Computed values

ordered Ga0.5Al0.5Sb (space group #115), interstitial P, an ordered alloy by DD-RSH-CAM (remark: a lower state may be missing; a charge may not be stable; this method missed its lab check on levels) => emission width at 300 K (electron capture at charge 0) 0.22 eV
ordered AlSb0.125As0.875 (space group #216), Bi atom occupying an Al lattice site, an ordered alloy, on the 16e site with 4 As neighbours at a mean 2.48 Å by HSE => emission width at 300 K (electron capture at charge +1) 0.22 eV
MgZn7Se8 (space group F-43m), Ta on Zn's site, an ordered alloy, on the 4b site with 4 Se neighbours at a mean 2.47 Å by DD-RSH-CAM => emission width at 300 K (electron capture at charge +2) 0.31 eV
InAlP2 (space group P-4m2), Ag on Al's site by HSE => emission width at 300 K (electron capture at charge -1) 0.21 eV
ordered GeSe0.25S0.75 (space group #2), Hf atom occupying a Ge lattice site, an ordered alloy, on the 2i site with 3 S neighbours at a mean 2.44 Å by DD-RSH-CAM (remark: a less sure level) => emission width at 300 K (hole capture at charge +1) 0.25 eV
ordered Mg0.5Zn0.5O (space group #26), Na atom occupying a Zn lattice site, an ordered alloy by DD-RSH-CAM (remark: this method missed its lab check on levels) => emission width at 300 K (electron capture at charge 0) 0.70 eV
ordered Mg0.75Cd0.25Te (space group #215), interstitial Pd, an ordered alloy by DD-RSH-CAM (remark: a lower state may be missing; this method missed its lab check on levels) => emission width at 300 K (electron capture at charge +1) 0.30 eV
ZrSiO4 (space group I41/amd), Mo on Si's site by DD-RSH-CAM => emission width at 300 K (hole capture at charge 0) 0.80 eV
rutile magnesium fluoride, Ba atom occupying a Mg lattice site by HSE => emission width at 300 K (electron capture at charge +1) 1.07 eV
CuAu-ordered GaAlAs2 (space group P-4m2), Ir on Ga's site, an ordered alloy by HSE => emission width at 300 K (hole capture at charge -1) 0.22 eV
YAl3N4 (space group #8), Nb atom occupying an Al lattice site, an ordered alloy, on the 2a site with 4 N neighbours at a mean 1.95 Å by DD-RSH-CAM => emission width at 300 K (hole capture at charge +1) 0.64 eV
Bi3SbTe6 (space group #166), interstitial Ta, an ordered alloy by HSE (remark: a charge may not be stable; a lower state may be missing; this method missed its lab check on levels) => emission width at 300 K (hole capture at charge +2) 0.21 eV
ordered In0.125Al0.875N (space group #8), Sc atom occupying an In lattice site, an ordered alloy by DD-RSH-CAM => emission width at 300 K (electron capture at charge +1) 0.60 eV
body-centered tetragonal niobium dioxide (space group #88), F atom occupying an O lattice site, on the 16f site with 3 Nb neighbours at a mean 2.08 Å by DD-RSH-CAM (remark: a lower state may be missing; a less sure level; may be too shallow; this method missed its lab check on levels) => emission width at 300 K (hole capture at charge 0) 0.50 eV
ordered AlSb0.5As0.5 (space group #115), interstitial Cr, an ordered alloy by HSE (remark: a lower state may be missing; a charge may not be stable; this method missed its lab check on levels) => emission width at 300 K (electron capture at charge +2) 0.21 eV
zincblende zinc telluride, Pt atom occupying a Zn lattice site by DD-RSH-CAM => emission width at 300 K (electron capture at charge 0) 0.25 eV